DFT results

- (131) Hf₃NiPt₂ surface (Cmcm), spin polarisation off: r²SCAN surface energy 1.74 J/m2
- Sr₃P₄O₁₃ (P1̄): r²SCAN shear modulus 32 GPa, Young's modulus 82 GPa
- K₂Ca₇ (P3̄m1): r2SCAN+rVV10 formation energy 0.04 eV/atom
- In32Sn7SeS32 (R3): HSEsol formation energy -0.58 eV/atom
- Rb₅K₂Ag₈V₅O₂₀ (C2): r2SCAN+rVV10 holes' least distance to the next band, among the states near their edge 0.26 eV, hole mass in the lightest direction 1.11 mₑ, distance from the holes' edge to the other spin's 0.00 eV, holes' distance to the next band at their edge 0.40 eV
- (011̄2) CsAuIn₂S₄ surface (P3̄m1): r2SCAN+rVV10 surface energy 0.33 J/m2
- ScNb₂Tc₂ (I4/mmm): r²SCAN density 8.39 g/cm³, energy above competing phases 10 meV/atom, cohesive energy 6.23 eV/atom, states at Fermi level 0.62 per eV per atom
- (113) K₂As₃ surface (Fddd): r²SCAN surface energy 0.24 J/m2
- NbAs (I4₁md): r²SCAN density 7.92 g/cm³, energy above competing phases -107 meV/atom, cohesive energy 5.44 eV/atom, states at Fermi level 0.06 per eV per atom; vs experimental value: density = 7.93 g/cm³ (tetragonal)
- TiGeSi (Cmcm): r²SCAN volume 15.2 Å³/atom
- La2Th (P-3m1): RPA on RPBE's orbitals, for r2SCAN+rVV10's lowest face surface energy by the RPA 0.78 J/m²
- Ti2BN (P63/mmc): r²SCAN formation energy -1.43 eV/atom
- BaLa₂Ir₂H₁₂Te (C2/m): r²SCAN density 6.65 g/cm³, energy above competing phases 5 meV/atom, cohesive energy 3.80 eV/atom
- BeAl2SnN4 (Pmn21): HSEsol volume 10.5 Å³/atom
- NaTlSnO₄ (Pnma): r²SCAN density 7.38 g/cm³, energy above competing phases 45 meV/atom, cohesive energy 4.00 eV/atom
- La₈SiTe₄S₃ (R3̄m): r2SCAN+rVV10 formation energy -1.97 eV/atom
- Cu₂InGa₅As₄S₄ (P4̄m2): r²SCAN density 4.96 g/cm³, energy above competing phases 29 meV/atom, cohesive energy 3.52 eV/atom
- Ba₇Ca₁₆HgBr₄₈ (Cm): r2SCAN0 calculated band gap 4.33 eV
- TaCo (Cmcm): r²SCAN largest atomic moment 0.82 μB, magnetisation 0.00 T, size of the spin polarisation at Fermi level 0.00 %, lead of parallel spins over the best other order -13 meV per magnetic atom
- Ca₄SbAs (I4mm): r2SCAN+rVV10 formation energy -1.10 eV/atom
- Lu₂Ru (I4/mmm): r²SCAN net magnetic moment 0.00 μB/atom
- TaIrSi (F4̄3m): r²SCAN density 12.86 g/cm³, energy above competing phases 45 meV/atom, cohesive energy 7.42 eV/atom
- BaIr₂P₂ (C2/c): r²SCAN density 9.69 g/cm³, energy above competing phases -83 meV/atom, cohesive energy 5.62 eV/atom, states at Fermi level 0.26 per eV per atom
- MnFeAl₃Si (Amm2): r²SCAN shear modulus 137 GPa, Young's modulus 317 GPa